{"formula": "HgS", "sg": "#136", "xc": "DFT-HSE06", "computed Eg [eV]": 0.55, "expt.": "HgS (α (cinnabar, hexagonal), P3121): band gap 2.0 eV"}
{"formula": "Sr₂IF₃", "sg": "#12", "xc": "DFT-HSE06", "computed Eg [eV]": 5.15}
{"formula": "YNi₂GaSi", "sg": "#129", "xc": "DFT-r2SCAN", "computed Eg [eV]": 0.00}
{"formula": "Rb₂Pa₂PuSe₆", "sg": "#12", "xc": "r2SCAN+rVV10", "computed Eg [eV]": 0.00}
{"formula": "Na₂CaRuCl₈", "sg": "#10", "xc": "DFT-HSE06", "computed Eg [eV]": 2.03}
{"formula": "RhTi₅S₁₀", "sg": "#2", "xc": "DFT-r2SCAN", "computed Eg [eV]": 0.00}
{"formula": "C₇H₁₀O₅", "sg": "#4", "xc": "r2SCAN+rVV10", "computed Eg [eV]": 4.63}
{"formula": "BaAuUTe3", "sg": "Cmcm", "xc": "DFT-HSE06", "computed Eg [eV]": 0.48}
{"formula": "LaSc₂NiRh₂Sn₃", "sg": "#38", "xc": "DFT-r2SCAN", "computed Eg [eV]": 0.00}
{"formula": "LaCo₂", "sg": "#191", "xc": "DFT-r2SCAN", "computed Eg [eV]": 0.00}
{"formula": "spinel MgIn₂Se₄", "xc": "r2SCAN+rVV10", "computed Eg [eV]": 1.51}
{"formula": "Na₃NiPd₃O₈", "sg": "#12", "xc": "r2SCAN+U", "computed Eg [eV]": 0.70}
{"formula": "Sr₃Ga₃Ge₂NbO₁₄", "sg": "#150", "xc": "DFT-HSE06", "computed Eg [eV]": 5.15}
{"formula": "Rb₂Ni₂PtS₄", "sg": "#69", "xc": "DFT-HSE06", "computed Eg [eV]": 2.23}
{"formula": "Sr₃Cu₂FeO₉", "sg": "#164", "xc": "DFT-HSE06", "computed Eg [eV]": 0.00}
{"formula": "LiYbP₄O₁₂", "sg": "#15", "xc": "DFT-HSE06", "computed Eg [eV]": 4.95}